When [Zr(C2H4NO2)(C2H5NO2)(OH)(H2O)3]2+ in water (pentagonal bipyramidal, singlet, ligand bound by 1 amine N and 2 carboxyl O, protonated at amine N; ligand, in any protonation state: glycinate) is calculated with ωB97M-V/SMD//B3LYP-D4 with no outer waters, the ε_HOMO is -10.568 eV, the ε_LUMO (orbital may be diffuse) is 0.445 eV, the gas-to-solution transfer energy (continuum solvent model) is -989.7 kJ/mol and the dipole moment relative to the centre of mass is 29.15 D.